PET-OMat-S (machine-learned potential) run on tetragonal AgCuCdPbSe₄ (I4̄) finished: E_form = -0.28 eV/atom
TM run on HfOsP (P-62m) (remark: doubtful: it includes the strain energy of another functional's geometry) finished: E_form = -0.97 eV/atom
MACE-MPA-0 (machine-learned potential) run on tetragonal ordered LiMg₀.₅Cd₀.₅As (P4̄m2) finished: E_form = -0.61 eV/atom
r²SCAN run on rhombohedral Sb₄Al₄NAs₇ (R3m) finished: E_form = -0.07 eV/atom
SevenNet-0 (machine-learned potential) run on ZrCu2Ga (Fm-3m) finished: E_form = -0.31 eV/atom
TM run on rhombohedral titanium sesquisulfide (Ti₂S₃) (R3̄m) (remark: doubtful: it includes the strain energy of another functional's geometry) finished: E_form = -1.42 eV/atom
GGA-PBEsol run on tetragonal Sr₂SeH₂ (I4/mmm) finished: E_form = -1.16 eV/atom
LDA run on orthorhombic ordered Mg₀.₅Cd₀.₅S₀.₅Se₀.₅ (Pmc2₁) (remark: doubtful: it includes the strain energy of another functional's geometry) finished: E_form = -0.98 eV/atom
RPA@r2SCAN run on hexagonal CsLiSe (P6̄m2) (remark: doubtful: it includes the strain energy of another functional's geometry) finished: E_form = -1.36 eV/atom
LDA run on rhombohedral As₂S₂Se (R3̄m) finished: E_form = -0.16 eV/atom
optB88-vdW run on rhombohedral La₂PtTe (R3̄m) finished: E_form = -1.39 eV/atom
r2SCAN+D3(BJ) run on monoclinic YCuTe₂ (P2/m) finished: E_form = -1.06 eV/atom